{"formula": "reaction Fe(C4H6)(CO)(g) + e⁻ → Fe(C4H6)⁻(g) + CO⁺(g) + e⁻", "case": "ligand: butadiene", "xc": "B2GP-PLYP-D3(BJ)//ωB97X-D3(BJ)", "remark": "not checked against measurements; a ground state's spin is unsure", "thermochemical threshold energy at 0 K [eV]": 15.55}
{"formula": "Al(Me-amd)(C2H5) adsorption on the Al/Sc-terminated (111) surface of Al3Sc", "case": "Me-amd: N,N'-dimethylacetamidinate", "xc": "rev-vdW-DF2", "remark": "this method missed its lab check", "formation energy (against Al(s), CH4(g), NH3(g) and H2(g)) [eV]": 3.48}
{"formula": "Lu-substituted wurtzite Al0.75Sc0.25N (4.17% cation-site substitution)", "case": "stress-free, one quasi-random Al34Sc12Lu2N48 cell", "xc": "r2SCAN", "remark": "the same calculation in r2SCAN+rVV10 missed its lab check", "optical permittivity perpendicular to c": 4.88, "optical permittivity along c": 5.07}
{"formula": "CH2CHCCH* → CHCHCCH* + H* on Rh(211)", "xc": "harmonic transition-state theory on r²SCAN+rVV10//rev-vdW-DF2", "remark": "the same calculation in rev-vdW-DF2 missed its lab check on barriers; the slab's lower magnetic state isn't used", "log10 of the forward rate constant in s⁻¹ (200 °C)": 8.1, "log10 of the forward rate constant in s⁻¹ (300 °C)": 9.0, "log10 of the forward rate constant in s⁻¹ (400 °C)": 9.7, "log10 of the backward rate constant in s⁻¹ (300 °C, per site at unit coverages)": 6.4, "log10 of the reaction probability per collision from the gas (300 °C)": 0.0}
{"formula": "reaction Co(tmeda)* → Co* + tmeda* on Si-terminated CoSi2(111) precovered with 16.1 Si per nm²", "case": "1.12 nm² cell, tmeda: tetramethylethylenediamine", "xc": "rev-vdW-DF2", "Co-N distance in the transition state (breaking bond) [Å]": 3.14, "magnitude of the transition state's imaginary frequency (rigid slab) [cm-1]": 58, "net Bader charge on the adsorbate in the transition state [e]": -0.58, "zero-point correction to the forward barrier [eV]": -0.10}
{"formula": "amorphous ternary oxide containing indium and zinc in a mole ratio of 1 to 3", "case": "O atom (neighbours Zn at 2.07 Å (which has 4 O), In at 2.14 Å (6 O), In at 2.18 Å (6 O), In at 2.18 Å (6 O)), defect-free, quenched sample 4, 1 eV broadening, energy scale calibrated to ZnO's measured peak", "xc": "r²SCAN with half a core hole", "remark": "not checked against measurements; a learned potential made the glass", "peak cross-section of the O K-edge absorption (1st of 3 peaks) [Mb]": 1.30, "peak cross-section of the O K-edge absorption (2nd of 3 peaks) [Mb]": 0.97, "peak cross-section of the O K-edge absorption (3rd of 3 peaks) [Mb]": 0.88}
{"formula": "unpassivated Ge(100) surface, p(2×2) reconstruction with buckled dimers", "case": "etch step (*Ge)2(*GeBr)GeBr → (*Ge)2GeBr2 + *Ge (Br moving from its neighbour; once the site has reacted with 1 Br2), 1.28 nm² cell", "xc": "RPBE//r²SCAN+rVV10", "remark": "r2SCAN+rVV10 missed its lab check on barriers; other bonds change too; the saddle covers only part of the step; the saddle may be that of another motion", "activation barrier [eV]": 0.87}
{"formula": "bare W(110) surface", "case": "reaction Mo(CO)6 → Mo(CO)5* + CO* at a full inhibitor layer of octylphosphonic acid (bound by OctPO3H2 → PC8H18O3* + ½ H2; 5.4 per nm²), 1.48 nm² cell, gas at 10 Pa", "xc": "transition-state theory on r²SCAN+rVV10", "remark": "not checked against measurements; from a constrained structure, not a true saddle; the inhibitors move aside, over an unknown barrier; with estimated vibrations", "log10 of the prefactor of the reaction from the adsorbed state in s⁻¹ (250 °C)": 10.0, "log10 of the rate constant of the reaction from the adsorbed state in s⁻¹ (250 °C)": -74.6}
{"formula": "oxygen vacancy near the a-HfO2/a-InGa3Zn2O8 interface", "case": "6.3 Å into the amorphous InGa3Zn2O8 from interface 1, total charge +2, reaction: H in the O vacancy + H on a nearby anion → the vacancy + H2", "xc": "HSE06", "remark": "one path at one site in one model; the H2 is bound to the site; the end is hardly a minimum; not checked against measurements", "reaction energy (final less initial state) [eV]": 1.24}
{"formula": "gaseous SiCl2(CO)", "case": "name: carbonyldichlorosilicon", "xc": "ωB97X-D3(BJ)", "Si-Cl distance (center to ligand) [Å]": 2.089, "Si-C distance [Å]": 2.716, "C-Si-Cl angle [degrees]": 87, "Cl-Si-Cl angle [degrees]": 100}
{"formula": "NF3 adsorbed on bare Si0.5Ge0.5(100), with buckled dimers (p(2×2))", "case": "coverage 0.82 per nm², reacted: split into NF (on Ge and Si), F (on Si) and F (on Ge), 2 F-N bonds opened", "xc": "rev-vdW-DF2//r²SCAN+rVV10", "remark": "the same calculation in r2SCAN+rVV10 missed its lab check; one random arrangement of the alloy; other products may be lower", "reactive adsorption energy from the gas (negative if exothermic) [eV]": -7.16}
{"formula": "CO adsorbed on aminated monoclinic HfO2(001), with 3.8 bridging NH2 and 3.8 bridging OH per nm²", "case": "coverage 0.95 per nm², intact", "xc": "r²SCAN+rVV10", "remark": "the surface is metastable, as it has a lower form", "deformation energy of the surface [eV]": 0.08, "deformation energy of the adsorbate [eV]": 0.00, "interaction energy of the deformed adsorbate and surface [eV]": -0.54, "nonlocal dispersion term of the adsorption energy [eV]": -0.15, "zero-point energy change on adsorption [eV]": 0.06, "highest harmonic wavenumber of the adsorbate [cm-1]": 2178}
{"formula": "HfBr4 adsorbed on amorphous SiO2 with 4.1 F per nm²", "case": "coverage 0.69 per nm², intact", "xc": "rev-vdW-DF2//r²SCAN+rVV10", "remark": "not checked against measurements; one small patch, and a learned potential made the glass; the surface is metastable, as it has a lower form", "adsorption energy (negative if bound) [eV]": -0.42}
{"formula": "hawleyite (cadmium sulfide)", "case": "interstitial P (P_i)", "xc": "HSE06", "remark": "a lower state may be missing; the guest may have taken a host atom's site; this method missed its lab check", "transition level above valence band (0/-1) [eV]": 1.92, "transition level below conduction band (0/-1) [eV]": 0.18}
{"formula": "a-Ga2O3", "case": "Ga atom (bonded to 5 O; 3.73 Å from the defect) at interstitial H (charge +1; as a hydroxyl; nearest metals Ga at 2.3 Å, Ga at 2.6 Å, Ga at 2.7 Å, Ga at 2.8 Å and Ga at 2.9 Å)", "xc": "HSE06 on r²SCAN geometries", "remark": "such values missed their lab check; a learned potential made the glass; includes a lasting rearrangement of the glass", "quadrupole coupling C_Q of ⁷¹Ga [MHz]": 18.5}
{"formula": "B2 ScRh", "case": "r2SCAN structure", "xc": "r²SCAN with spin–orbit coupling", "mean Fermi velocity [×10⁵ m/s]": 7.18}
{"formula": "indium gallium zinc oxide (ZnInGaO4)", "sg": "#160", "case": "O-site P (P_O), ordered model, (3 Ga + 1 Zn)-coordinated O site, charge +1, P relaxed off the site", "xc": "PBEsol", "remark": "its small supercell probably lowers the symmetry", "distance from P to O (the nearest O among the neighbors of P and of its starting site) [Å]": 1.67, "stretching force constant between P and O (the nearest O among the neighbors of P and of its starting site) [eV/Å²]": 18.1, "distance from P to Ga (the nearest Ga among the neighbors of P and of its starting site) [Å]": 2.15, "stretching force constant between P and Ga (the nearest Ga among the neighbors of P and of its starting site) [eV/Å²]": 16.2, "distance from P to Ga (the 2nd to 3rd nearest Ga among the neighbors of P and of its starting site) [Å]": 2.27, "stretching force constant between P and Ga (the 2nd to 3rd nearest Ga among the neighbors of P and of its starting site) [eV/Å²]": 9.8}
{"formula": "a-SiO2 with OH:Si = 1:6 (Si36O75H6 cell)", "case": "one HCl molecule, at one cell's bottleneck, centred 0.51 Å from the nearest atom of the undisturbed glass, closest contact H to O 1.60 Å", "xc": "transition-state theory on r²SCAN+rVV10", "remark": "not checked against measurements; the glass is a bond-switching model; may hold only below about 10^5 Pa; the top is approximate, as no saddle converged; uncertain by an order of magnitude or more; a real film may be far more permeable", "log10 of the permeability in mol/(m s Pa) (that cell's, dilute gas, 25 °C)": -27.9}
{"formula": "β-Ga2O3 (C2/m) with Ta on 4.17% of the Ga sites (1.6×10²¹ cm⁻³)", "case": "periodic array of neutral dopants, site beside 6 O, at the undoped r2SCAN lattice, no spin-orbit coupling", "xc": "r2SCAN", "remark": "not checked against measurements", "Fermi level above the conduction band edge [eV]": 1.336}
{"formula": "a-SiN:H with 20 at.% H (Si44N62H26 model)", "case": "reaction Si-N + NH3 → Si-NH2 + H-N of one molecule with one Si-N bond, lowest found in a search over such bonds", "xc": "r²SCAN on r²SCAN+rVV10 geometries", "remark": "barely checked against measurements; the glass is a bond-switching model; probably about 0.2 eV too low, to judge by coupled cluster on molecules; includes a lasting rearrangement of the glass", "transition-state energy (relative to the free gas and the empty glass) [eV]": 0.43}
{"formula": "binding of the CHO2⁻ anion to [Ni(H2O)6]²⁺ yielding [Ni(CHO2)(H2O)5]⁺ + H2O in water", "case": "ligand, in any protonation state: formate", "xc": "PBE0-D3(BJ)/SMD//B3LYP-D4 with 12 explicit outer waters", "remark": "the same calculation in ωB97M-V/SMD missed its lab check; the method's mean absolute error on like measurements is 2.2 log units", "log10 of the binding constant at 25 °C": 5.6}
{"formula": "Ge (Fd-3m) doped with 1.85 at.% substitutional Te (8.1×10²⁰ cm⁻³)", "case": "periodic array of neutral dopants, at the undoped r2SCAN lattice, no spin-orbit coupling, conduction band edge taken at L", "xc": "TASK on r²SCAN geometries", "remark": "the same calculation in HSE06 missed its lab check; the sampled k-points may miss some valleys", "rise of the absorption edge (undoped host with as many electrons in jellium) [eV]": 0.697, "optical effective mass (undoped host with as many electrons in jellium) [m_e]": 0.202, "unscreened plasma energy (undoped host with as many electrons in jellium) [eV]": 3.33}
{"formula": "step HI(ad) + O(ad) → OH(ad) + I(ad) on the Si termination of IrSi(011) (axis convention b < a < c)", "xc": "rev-vdW-DF2", "remark": "not checked against measurements", "reaction energy (each species adsorbed separately) [eV]": -2.43}
{"formula": "the reaction Ru(CH3C(CH2)CHC(CH2)CH2)* → Ru* + CH3C(CH2)CHC(CH2)CH2* on Ru(10-15)", "xc": "r²SCAN+rVV10//rev-vdW-DF2", "remark": "this method puts whole depositions too far uphill", "reaction energy (each species adsorbed separately) [eV]": -0.20}